Formula & Case & Method & Remark & Result \\
\hline
W (110), bare & reaction [C4H10O3P]H* + HfCl4 → [C4H10O3P]HfCl3* + HCl at a full inhibitor layer of butylphosphonic acid (bound by BuPO3H2 → PC4H10O3* + ½ H2; 5.4 per nm²), 10 Pa gas pressure, 1.48 nm² cell & transition-state theory on optB88-vdW//r²SCAN+rVV10 & not checked against measurements; from a constrained structure, not a true saddle; the final products' energy is unknown; with estimated vibrations & log10 of the site-normalized net reaction rate in s⁻¹ at 150 °C, with competing channels neglected -33.4; log10 of the site-normalized net reaction rate in s⁻¹ at 250 °C, with competing channels neglected -27.2; log10 of the site-normalized net reaction rate in s⁻¹ at 350 °C, with competing channels neglected -22.9 \\
amorphous HfO2 with 6.7 OH per nm² & reaction O-H* + HfCp(NMe2)3 → O-Hf(C5H5)(NMe2)2* + HNMe2 (HfCp(NMe2)3 = (cyclopentadienyl)tris(dimethylamido)hafnium) at a full inhibitor layer of 3-hexyne (bound by hexyne + H* → C6H11*; 2.5 per nm²), 1.19 nm² cell, gas at 10 Pa & transition-state theory on r²SCAN+rVV10 & not checked against measurements; a surface atom is drawn up, over an unknown barrier; an unconfirmed saddle; one patch of a glass that a learned potential made; with estimated vibrations & log10 of the site-normalized net reaction rate in s⁻¹ at 150 °C, with competing channels neglected -23.8; log10 of the site-normalized net reaction rate in s⁻¹ at 250 °C, with competing channels neglected -20.6; log10 of the site-normalized net reaction rate in s⁻¹ at 350 °C, with competing channels neglected -18.4 \\
bare (001) face of TiSi2 in the C54 structure (Strukturbericht notation) & reaction Mo(NtBu)2(NMe2)2 → Mo(NtBu)(NMe2)2* + NtBu* (Mo(NtBu)2(NMe2)2 = bis(tert-butylimido)bis(dimethylamido)molybdenum), 10 Pa gas pressure, 1.57 nm² cell & transition-state theory on r²SCAN+rVV10 & this method missed its lab check on sticking probabilities; a lower path may exist; includes a rearrangement of the surface; other bonds change too; the adsorbed molecule has a nearly broken bond; the slab has a lower form; with estimated vibrations & log10 of the site-normalized net reaction rate in s⁻¹ at 150 °C, with competing channels neglected 4.2; log10 of the site-normalized net reaction rate in s⁻¹ at 250 °C, with competing channels neglected 4.1; log10 of the site-normalized net reaction rate in s⁻¹ at 350 °C, with competing channels neglected 4.1; log10 of the site-normalized net reaction rate in s⁻¹ at 450 °C, with competing channels neglected 4.0 \\
amorphous Si3N4 surface with 4.3 NH2 nm⁻² and 4.3 NH nm⁻² & reaction N-H* + Si(nBu)(OH)3 → N-Si(nBu)(OH)2* + H2O (Si(nBu)(OH)3 = butyltrihydroxysilane), 10 Pa gas pressure, 1.16 nm² cell & transition-state theory on r²SCAN+rVV10 & this method missed its lab check on sticking probabilities; its edge-sharing tetrahedra may be unusually reactive; one patch of a glass that a learned potential made; the slab has a lower form; with estimated vibrations & log10 of the site-normalized net reaction rate in s⁻¹ at 150 °C, with competing channels neglected -6.4; log10 of the site-normalized net reaction rate in s⁻¹ at 250 °C, with competing channels neglected -5.6; log10 of the site-normalized net reaction rate in s⁻¹ at 350 °C, with competing channels neglected -5.3; log10 of the site-normalized net reaction rate in s⁻¹ at 450 °C, with competing channels neglected -5.1 \\